{"compound": "Bi2 Mg1 Ti1 Zr2", "space_group": "Immm", "system": "(1 0 0) surface, film 8.3 angstroms in thickness", "method": "DFT-LDA", "work function [eV]": 3.8}
{"compound": "Mo1 S6 W2", "space_group": "P1", "system": "Nb dopant on a Mo site (Nb(Mo)), on 1 of 4 sublattice sites", "method": "PBE+D3(BJ)", "substitution energy [eV]": -0.6}
{"compound": "silica (SiO2)", "space_group": "Pna21", "system": "neutral O monovacancy (V(O)) (site 1 of 2), in the oxygen-rich limit, using a cell of 24 atoms", "method": "SevenNet-0 (machine-learned potential)", "formation energy [eV]": 5.2}
{"compound": "Ge1 S8 Sn3", "space_group": "I-42m", "method": "r2SCAN+D3(BJ)-ATM", "static dielectric constant": 10}
{"compound": "K4Ag2SbBi", "space_group": "Amm2", "method": "DFT-LDA", "hole mass (harmonic mean over directions) [m_e]": 1.217}
{"compound": "cubic indium nitride", "system": "(1 1 0) surface, film 8.8 angstroms in thickness", "method": "PBE+D3(BJ)", "ionization potential [eV]": 5.2}
{"compound": "Ge1 Ni1 Pt1 Si1", "space_group": "Pmc21", "method": "GGA-PBEsol", "formation energy [eV/atom]": -0.5}
{"compound": "Cl6 Cs1 Pt1 Rb1", "space_group": "F-43m", "system": "(1 1 0) surface, film 11.0 angstroms in thickness", "method": "GGA-PBE", "surface energy [J/m2]": 0.1}
{"compound": "Al3 Cu1 Ni1", "space_group": "P3m1", "method": "GGA-PBEsol", "volume [Å³/atom]": 14}
{"compound": "copper (Cu)", "system": "neutral interstitial O atom (O(i)), 27-atom host supercell, chemical potentials taken from the elemental phases", "method": "r²SCAN", "formation energy [eV]": 0.1}
{"compound": "Janus PtSSe", "space_group": "P3m1", "system": "2D form, 1-layer-thick film", "method": "PBE+D3(BJ)", "calculated band gap [eV]": 1.5}
{"compound": "rock-salt calcium telluride", "space_group": "Fm-3m", "method": "DFT-LDA", "shear modulus (Hill average) [GPa]": 29.22, "Young's modulus (Hill average) [GPa]": 71.98, "elastic constant C11 [GPa]": 104.4, "elastic constant C12 [GPa]": 14.86, "elastic constant C44 [GPa]": 21.81, "Poisson's ratio (Hill average)": 0.232}